First-principles data

Calculations on Ba2N2H [C2/c] ((001) in-plane biaxial strain of +2%, no out-of-plane cell relaxation) with DFT (r2SCAN) yield a mean distance to the nearest neighbour of 2.133 Å, a shortest distance from N to its first shell of neighbours of 1.280 Å and a longest distance from N to its first shell of neighbours of 1.280 Å.

Calculations on BaMgPt2Si [I-4m2] with PET-MAD-S 1.6 (machine-learned potential) yield a bulk modulus of 83 GPa.